Computed values

We ran r2SCAN meta-GGA on LiTb3MgNi3 (Cm) (remark: 4f moments left out) and found that its net magnetic moment is 0.00 μB/atom.

When CsNa2PO4 (Cmcm) is calculated with r2SCAN meta-GGA, the net magnetic moment is 0.00 μB/atom.

We ran r2SCAN meta-GGA on Ta2VB6 (R-3m) and found that its net magnetic moment is 0.00 μB/atom.

When IrDySi3 (I4mm) is calculated with r2SCAN meta-GGA (remark: 4f moments left out), the net magnetic moment is 0.00 μB/atom.

When elpasolite YNaCs2Br6 is calculated with r2SCAN+rVV10, the net magnetic moment is 0.00 μB/atom.

We ran r2SCAN meta-GGA on SnPd6Ca (Fm-3m) and found that its net magnetic moment is 0.00 μB/atom.

When Sn3Th4 (I-43d) is calculated with GGA-PBE, the net magnetic moment is 0.00 μB/atom.

We ran r2SCAN meta-GGA on InScRb2O4 (Pm) and found that its net magnetic moment is 0.00 μB/atom.

We ran r2SCAN meta-GGA on AlNaS2 (R-3m) and found that its net magnetic moment is 0.00 μB/atom.

We ran r2SCAN+D4 on YBr3 (R-3) and found that its net magnetic moment is 0.00 μB/atom.

When PbBaNa2S4 (I-42m) is calculated with r2SCAN+rVV10, the net magnetic moment is 0.00 μB/atom.

We ran r2SCAN+rVV10 on TaSnS2 (P6_3/mmc) and found that its net magnetic moment is 0.00 μB/atom.

We ran HSE06+D3 on ZrS2Cl2 (P-1) and found that its net magnetic moment is 0.00 μB/atom.

When BiPd2CsSb (I4mm) is calculated with GGA-PBE, the net magnetic moment is 0.00 μB/atom.

When ThNiBa2O6 (Fm-3m) is calculated with r2SCAN+U, the net magnetic moment is 0.00 μB/atom.

When Mg4Ca3Si4 (Immm) is calculated with r2SCAN meta-GGA, the net magnetic moment is 0.00 μB/atom.

We ran r2SCAN meta-GGA on LaPdGe3 (I4mm) and found that its net magnetic moment is 0.00 μB/atom.

When AlLa (Cmcm) is calculated with GGA-PBE, the net magnetic moment is 0.00 μB/atom.

When Ba2TeI3 (P-1) is calculated with r2SCAN+rVV10, the net magnetic moment is 0.00 μB/atom.

We ran r2SCAN+rVV10 on cubic SrCl2 and found that its net magnetic moment is 0.00 μB/atom.

We ran r2SCAN+U on LiNiF4 (C2/m) and found that its net magnetic moment is 0.00 μB/atom.

We ran r2SCAN meta-GGA on ThAcB2C2 (P-1) and found that its net magnetic moment is 0.00 μB/atom.

When double perovskite AlSr2SbO6 is calculated with r2SCAN+rVV10, the net magnetic moment is 0.00 μB/atom.

When monoclinic AlNbO4 (C2/m) is calculated with r2SCAN+rVV10, the net magnetic moment is 0.00 μB/atom.

When Cd2Pt3Ge (R-3m) is calculated with r2SCAN meta-GGA, the net magnetic moment is 0.00 μB/atom.

When MoMgO3 (C2/m) is calculated with r2SCAN meta-GGA, the net magnetic moment is 0.00 μB/atom.

We ran GGA-PBEsol on ordered Na0.2Li0.8H (I4/m) and found that its net magnetic moment is 0.00 μB/atom.

When Al8Cu4Lu (I4/mmm) is calculated with r2SCAN meta-GGA, the net magnetic moment is 0.00 μB/atom.

When NiCo2Ti (P4/mmm) is calculated with r2SCAN meta-GGA, the net magnetic moment is 0.45 μB/atom.

When ZrP2O7 (Pnnm) is calculated with r2SCAN meta-GGA, the net magnetic moment is 0.00 μB/atom.

We ran r2SCAN meta-GGA on Ni3Sc2TbSb3 (Imm2) (remark: 4f moments left out) and found that its net magnetic moment is 0.00 μB/atom.

When cubic perovskite PaRbO3 is calculated with r2SCAN+rVV10, the net magnetic moment is 0.00 μB/atom.